crystal, functional, result
a (10-12) grain boundary in Ru with O in hole 1, r2SCAN, ΔE_seg per defect -2.07 eV; grain boundary energy -0.933 J/m²; GB expansion eGB 0.511 Å; specific resistance γR 0.7486 fΩ m²
a Σ9(114) grain boundary in Cu with C in hole 1, r2SCAN, ΔE_seg per defect -0.204 eV; grain boundary energy 0.612 J/m²; GB expansion eGB 0.439 Å; specific resistance γR 0.4029 fΩ m²
Σ17(530) grain boundary in Mo (structure 2) with C at interstitial site 1, PET-MAD (a learned potential), ΔE_seg per defect -2.13 eV; grain boundary energy 0.776 J/m²; GB expansion eGB 0.276 Å
a Σ7 twist (0001) grain boundary in Ru with S in hole 1 and S for its roomy atom and S for its tight atom, PET-MAD (a learned potential), ΔE_seg per defect -0.883 eV; grain boundary energy 0.137 J/m²; GB expansion eGB 0.883 Å
Σ17(410) grain boundary in Cu with S at interstitial site 3, PET-MAD (a learned potential), ΔE_seg per defect -0.979 eV; grain boundary energy 0.361 J/m²; GB expansion eGB 0.853 Å
second variant of the (10-14) grain boundary in ruthenium with carbon occupying interstice 2 and the loosely packed host atom missing, r2SCAN, ΔE_seg per defect -1.25 eV; grain boundary energy 2.09 J/m²; GB expansion eGB 0.811 Å; specific resistance γR 0.691 fΩ m²
"Σ5(310) tilt boundary in copper with carbon both occupying interstice 2 and replacing the large-volume host atom, and sulfur replacing the small-volume host atom", "LDA (Quantum ESPRESSO, on a learned potential's structure)", ΔE_seg per defect -1.07 eV
Mo Σ9(114) grain boundary with a vacancy at the tight site, PET-MAD (a learned potential), ΔE_seg per defect -2.63 eV; GB expansion eGB 0.226 Å